Computed values

Formula; Case; Method; Remark; Effective activation Gibbs energy at 160 °C (maximum rise above the lowest preceding minimum, reactants included) [kJ mol⁻¹]; log10 of the reaction rate per bond in 1/s from the Eyring equation at 160 °C with the preassociated etchant complex at 1 M
H3O⁺-assisted cleavage of the Si–N bond of Si(OH)3-NH2 (a Si3N4 model cluster) by H3PO4 in water; associative reaction path, 1 M etchant as a preformed complex, 3 added explicit waters; ωB97M-V/SMD//B3LYP-D4; "this method missed its lab check; the change with temperature is unreliable; ωB97M-V's Si-N barriers are far below those from measured etch rates"; 27.3; 9.7